Computed values

| compound | case | theory | remark | out-of-plane polar cation-anion offset in cation plane 1 [Å] | out-of-plane polar cation-anion offset in cation plane 2 [Å] | out-of-plane polar cation-anion offset in cation plane 3 [Å] | out-of-plane polar cation-anion offset in cation plane 4 [Å] | out-of-plane polar cation-anion offset in cation plane 5 [Å] | out-of-plane polar cation-anion offset in cation plane 6 [Å] |
|---|---|---|---|---|---|---|---|---|---|
| metal–ferroelectric–metal stack (P4mm PbTiO3 (001) film, CoAl (001) electrodes with Co termination, short-circuited) | 16 cation planes thick, ending in TiO2 below and PbO above, CsCl-type CoAl strained to fit the film, abrupt single-domain model, polarized away from the top interface, planes counted from the interface that the polarization points away from | r2SCAN+rVV10 | not checked against measurements | 0.43 | 0.23 | 0.40 | 0.28 | 0.38 | 0.29 |
| FE PbZr0.5Ti0.5O3 (tetragonal, P4mm, (001) orientation) between the O-terminated (101) faces of two IrO2 electrodes shorted together | 11 cation planes thick, ending in (Zr,Ti)O2, ordered alloy, rutile IrO2 strained to fit the film, abrupt single-domain model, planes counted from the interface that the polarization points away from | r2SCAN+rVV10 | not checked against measurements; the electrode is strained by up to 5.9%; an electrode reconstructed | 0.33 | 0.68 | 0.27 | 0.31 | 0.25 | 0.33 |
| shorted metal/ferroelectric/metal capacitor with a tetragonal PbTiO3 (001) film (space group P4mm) between a SrO-ended SrRuO3(001) bottom contact and an Ag(001) top contact | 17 cation planes thick, ending in TiO2, cubic perovskite SrRuO3 and fcc Ag strained to fit the film, abrupt single-domain model, polarized away from the top interface, reached by spontaneous reversal from the opposite polarity, planes counted from the interface that the polarization points away from | r2SCAN+rVV10 | not checked against measurements; the top electrode is strained by up to 5.0% | 0.30 | 0.25 | 0.26 | 0.30 | 0.25 | 0.31 |
| short-circuited CoSi2(111)/Zn0.67Mg0.33O(0001)/CoSi2(111) capacitor with a wurtzite film and Si-terminated electrodes | 8 cation planes thick, ordered alloy with zigzag chains of the rarer cation, fluorite-type CoSi2 strained to fit the film, single domain, planes counted from the interface that the polarization points away from | r2SCAN+rVV10 | not checked against measurements; an electrode reconstructed; an interface reacted | 0.67 | 0.62 | 0.62 | 0.62 | 0.62 | 0.61 |
| short-circuited SrMoO3(001)/wurtzite GaN(0001)/SrMoO3(001) capacitor with MoO2-terminated electrodes | 8 cation planes thick, cubic perovskite SrMoO3 strained to fit the film, abrupt single-domain model, planes counted from the interface that the polarization points away from | r2SCAN+rVV10 | not checked against measurements | 0.62 | 0.61 | 0.62 | 0.62 | 0.62 | 0.62 |